Calculated properties

compound & space group & system & functional & remark & result \\
\hline
Pt2IrNb3 & P4/mmm, tetragonal & - & BLYP & - & DOS near E_F (about ±0.2 eV) 0.684 states/eV per atom \\
Al3AgTi2 & P3m1, trigonal & (11-20)-oriented surface, d_slab = 4.4 Å & DFT-HSE06 & - & DOS near E_F (about ±0.2 eV) 0.563 states/eV per atom \\
Ni7As2Te & I4/mmm, tetragonal & (100)-oriented surface, d_slab = 7.6 Å & DFT-PBEsol & - & DOS near E_F (about ±0.2 eV) 0.789 states/eV per atom \\
NiMo2 & I4/mcm, tetragonal & (101)-oriented surface, d_slab = 3.7 Å & DFT (LDA) & - & DOS near E_F (about ±0.2 eV) 1.290 states/eV per atom \\
Sn2Pd4Ca & I4/mcm, tetragonal & (101)-oriented surface, d_slab = 14.5 Å & DFT-HSE06 & - & DOS near E_F (about ±0.2 eV) 0.293 states/eV per atom \\
L21 InPt2Sc & - & (110)-oriented surface, d_slab = 4.6 Å & DFT-PBEsol & doubtful & DOS near E_F (about ±0.2 eV) 0.574 states/eV per atom \\
AlRhIrMg & F-43m, cubic & - & HSE12s & - & DOS near E_F (about ±0.2 eV) 0.210 states/eV per atom; Fermi-surface average of v_F 11.51 10⁵ m/s \\
Sc2Cu2Zn3 & C2/m & (100) surface, 4.2 Å film & DFT-HSE06 & - & DOS near E_F (about ±0.2 eV) 0.556 states/eV per atom \\